Computed values

Within r2SCAN, MoFe3Pt4 (space group Pmma) is found to have a V/N of 14.3 A^3/atom.
NiFeCl5 (space group C2/c) was studied in r2SCAN+U+rVV10, where its V/N equals 23.7 A^3/atom.
Within r2SCAN, HfTi2Rh (space group Immm) is found to have a V/N of 17.1 A^3/atom.
K3Ce2TmS6 (space group C2/m) was studied in r2SCAN+rVV10, where its V/N equals 26.8 A^3/atom.
Within r2SCAN, La6Ni2Ge (space group Immm) is found to have a V/N of 28.6 A^3/atom.
Within r2SCAN+rVV10, Ag3BiTe4 (space group Pmn21) is found to have a V/N of 33.2 A^3/atom.
Within r2SCAN, Sc2Ru5GaSi2 (space group P4/mbm) is found to have a V/N of 14.8 A^3/atom.
C12H33F12N6NaO12Si2 (space group P-1) was studied in r2SCAN+rVV10, where its V/N equals 8.2 A^3/atom.